DFT results

Q: What does r2SCAN give for β-Ga2Se3 [Cc]?
A: The magnetization M is 0.00 μ_B/atom.

Q: What does r2SCAN give for Zr6Ni20P13 [P-6]?
A: The magnetization M is 0.00 μ_B/atom.

Task: estimate the r2SCAN result for AlSiTe [R-3m].
Answer: magnetization M 0.00 μ_B/atom

Q: What does r2SCAN give for Ca3Na6O12U2 [C2]?
A: The magnetization M is 0.00 μ_B/atom.